Simulation summary

| Crystal | System | Theory | Remark | Result |
|---|---|---|---|---|
| 3C-SiC(001)-2×1 with the rest of the surface covered by H | reaction H(g) + CH3* → CH4(g) (abstraction by a radical) at a surface Si atom, adjacent Si-H group, surface supercell of 1.52 nm² | r2SCAN+rVV10 | this method missed its lab check on barriers; a higher saddle may lie on the way; the surface has already gained unpaired spins | activation energy from the adsorbed state 1.34 eV |
| 2H-MoS$_2$ (P63/mmc) with a substitutional I_S density of 7.7×10²⁰ cm⁻³ (2.08% of the S sublattice) | layered bulk crystal, periodic neutral dopants, pristine r2SCAN+rVV10 cell, no SOC | TASK on r2SCAN+rVV10 geometries | not checked against measurements; its carriers are neither clearly free nor bound | net magnetic moment per dopant 0.88 μ_B; local magnetic moment of I 0.05 μ_B; contribution of I's neighbours to the magnetic moment 0.71 μ_B |